Compound, Symmetry, Case, Method, Atomic volume [Å³/atom]
monoclinic NaV₂SiO₆, C2, -, r2SCAN+U, 11.4
rhombohedral KLi₂MnF₆, R3̄, -, r2SCAN+U, 12.2
triclinic zinc phosphorus trisulfide (Zn₂P₂S₆), P1̄, -, DFT (r2SCAN), 22.1
orthorhombic BaRuO₂N, Cmcm, -, r2SCAN+rVV10, 14.4
hexagonal ZrPdP, P6₃/mmc, -, DFT (r2SCAN), 16.8
monoclinic Ti₅Sn₂S₁₂, P2/m, spin-unpolarized, r2SCAN+rVV10, 21.4
triclinic Ag₃Au₅S₄, P1, -, r2SCAN+rVV10, 19.7
Li2Ba2BeSi5O14, P2, -, DFT (r2SCAN), 12.2
cubic CsRhBr₃, Pm3̄m, spin-unpolarized, DFT (r2SCAN), 28.4
Rb2Mn3Cl12, P-4, -, DFT-PBE, 29.5
monoclinic Sc(OH)₂Br, P2₁/m, -, r2SCAN+rVV10, 11.3
hexagonal calcium peroxide (CaO₂), P6₃/mmc, -, DFT (r2SCAN), 14.2
rhombohedral Zn₃Hf₄O₉F₄, R3, -, hybrid DFT (HSE06), 11.8
monoclinic CsNaAs₂O₆, C2, -, DFT (r2SCAN), 18.7
cubic In₂TiCl₆, Fm3̄m, -, r2SCAN+rVV10, 25.2
BH3, P21/c, no spin, DFT-PBE, 13.0